MoC in P-6m2, dissolved Bi, rich limits set by the pure elements or spontaneous vacancies, ignoring other compounds; r2SCAN (remark: this method missed its lab check); Mo-rich equilibrium activation enthalpy of diffusion via V_C, with its most stable site as the zero of energy: 6.80 eV; equilibrium activation energy for diffusion by the C vacancy mechanism, relative to its most stable site (C-rich limit): 8.09 eV